DFT results

strontium vanadium fluoride SrVF6 [#166], biaxial ε_∥ = -1%, (11-20) plane by PBEsol -> net spin moment 0.12 μ_B/atom
MnIn2S2Se2 [P1], on the lattice of MnGa2S2Se2 by r2SCAN -> net spin moment 0.71 μ_B/atom
CuO2SSi [#26] by r²SCAN+D3(BJ) -> net spin moment 0.08 μ_B/atom
intermetallic V2MnRu2Ir [#139] by PBEsol+SOC (remark: not the ground state) -> net spin moment 0.81 μ_B/atom
C2N2NiSSe [#8], uniaxial [010] strain of +1.5% by LDA -> net spin moment 0.29 μ_B/atom
Mn2FeIn [F-43m] by r2SCAN (remark: not the ground state) -> net spin moment 2.55 μ_B/atom
intermetallic MnNi [#123], in the MnCu lattice by r2SCAN -> net spin moment 0.00 μ_B/atom
intermetallic TaVPd10 [#12], in the HfTaPd10 lattice by PBEsol -> net spin moment 0.10 μ_B/atom
yttrium rhodium cobalt phosphide YRhCoP2 [#119] by LDA (remark: not the ground state) -> net spin moment 0.00 μ_B/atom
sodium ruthenium fluoride NaRuF6 [#148] by HSE06 (remark: doubtful: it relaxed to a cell whose proportions differ from the given one's by over 8%) -> net spin moment 0.38 μ_B/atom
1T-S2V by PBEsol+SOC -> net spin moment 0.18 μ_B/atom
chromium fluoride CrF4 [#14] by optB86b-vdW -> net spin moment 0.40 μ_B/atom